First-principles data

DFT-PBE predicts that MoMn3O8 (molybdenum manganese oxide) (P2/m, No. 10) (biaxially strained by +2% in the (001) plane) has a length of lattice vector a of 4.639 Å, a cell parameter along the b axis of 2.927 Å, a lattice parameter c of 8.910 Å, a density of 5.336 g/cc, a mean NN distance of 1.920 Å and a smallest first-neighbour distance of manganese of 1.891 Å.

TPSS predicts that B1 SiC (remark: doubtful: it includes the strain energy of another functional's geometry) has an energy relative to the R3m phase of 703.3 meV per atom.

rigid-ion Morse (force field) predicts that Sr2ZrTiO6 (strontium zirconium titanium oxide) (P4mm, No. 99) (external pressure of 6 GPa) (remark: doubtful) has an average volume per atom of 12.8 Å^3/atom.

DFT-r2SCAN predicts that Fe4CoPd intermetallic (Pm, No. 6) has a density of states within about 0.2 eV of the Fermi energy of 0.604 states/eV per atom, a spin polarization P close to the Fermi level of -60.44 % and a maximum local spin moment of 2.933 μB.